Within DFT (PBEsol), AlGaAs2 (P3m1, no. 156) is found to have a density of 4.486 g/cm³, a mean distance to the nearest neighbour of 2.454 Å, a lattice constant a of 4.000 Å, a lattice constant c of 19.76 Å and a mean distance from the As site to its 4 nearest neighbours of 2.456 Å.